## CdIn2SnO4 (space group P-3m1)
LDA results
remark: doubtful: it includes the strain energy of another functional's geometry
formation energy: -1.15 eV/atom